DFT results

We ran HSE06 ΔSCF on r²SCAN+rVV10 geometries on a surface Ga atom (bonded to 3 O, and to Cl of the adsorbate; 0.1 Å below the adsorbate-free surface's top heavy atom; Ga-O 1.81 to 1.87 Å, Ga-adsorbate Cl 2.31 Å) beside reacted SiMe3Cl (split into C3H9Si (on O) and Cl (on Ga)) on bare β-Ga2O3(010) (coverage 0.73 per nm²) (remark: its lab check passed, but had no case like this; the surface is metastable, as it has a lower form; its calibration, in a metal, may not carry over; other products may be lower) and found that its Ga 2p3/2 BE (vs. E_vac of the adsorbate-free surface, one-point calibration to experiment) is 1124.10 eV.